crystal; system; method; remark; adsorption energy before reaction (negative if bound) [eV]; ΔE_rxn (separated reactants → product) [eV]; energy of reaction at the most stable site found, referenced to the separated reactants [eV]
amorphous SiO2 bearing 1.4 free OH groups per nm²; ligand transfer O* + CH3COCl → O-CO(CH3)* + Cl*, which hands Cl to a top Si atom (originally bonded to 4 O), surface area of 1.45 nm² per cell; HSE06-D3(BJ)//r²SCAN+rVV10; "not checked against measurements; one patch of a glass that a learned potential made; the site is in a strained three-membered ring; the surface is metastable, as it has a lower form"; -0.94; -1.62; -1.77